Calculated properties

Formula & Symmetry & Theory & Remark & Result \\
\hline
rhombohedral RhLi$_{2}$ & R32, #155 & r2SCAN meta-GGA & - & computed energy band gap 0.00 eV \\
orthorhombic SrZnC$_{2}$N$_{4}$ & Ccce, #68 & r2SCANh & without LO-TO splitting & highest-frequency Γ mode without LO–TO splitting 2129 cm⁻¹ \\